First-principles data

With RPBE//rev-vdW-DF2, we obtain for the dissociation of star-shaped C4* into CCC* and C* on Al-terminated Al3Ti(110) (star-C4: three bare carbon atoms around a fourth) (remark: not checked against measurements) an energy of reaction with all species adsorbed separately of -1.16 eV.
With HSE06 + Boltzmann transport with a constant relaxation time, we obtain for Lu3SnC [Pm-3m] (after r2SCAN structural relaxation) (remark: the same calculation in r2SCAN missed its lab check on Hall coefficients for a constant mean free path) an ordinary low-field Hall coefficient R_H at 295 K (negative for electrons) of -8.05 ×10⁻¹⁰ m³/C.